DFT results

Crystal & Symmetry & System & Method & Density of states within about 0.4 eV of the Fermi level [states/eV per atom] \\
\hline
NbWCN & #156 & tantalum on the niobium site, with 11.1% tantalum & rev-vdW-DF2 & 0.250 \\
NbTiS4 & P-6m2 & - & r2SCAN+D3(BJ) & 0.481 \\
rock-salt titanium carbide & #225 & hafnium on the titanium site, substituted fraction x = 1/16 & PBE & 0.158 \\
Hf$_{2}$Zr$_{3}$MoN$_{6}$ & #6 & neutral hafnium on the zirconium site (site 3 of 3), 24-atom supercell & PBEsol & 0.374 \\